Simulation summary

compound	space group	case	functional	result
ullmannite-type IrSbS	-	(001) face, 15.1 Å thick film	TASK	calculated E_g 0.84 eV
monoclinic AlSBr	C2/m, monoclinic	neutral S-on-Br antisite, periodic cell with 36 atoms	optPBE-vdW	net spin magnetization integrated over the cell 1 μB; maximum site-projected spin moment 0.251 μB